DFT results

- ordered CuTe0.5Se0.5 [P-6m2]: MS2 electronic density of states near the Fermi level (within about 0.2 eV) 0.512 states/eV per atom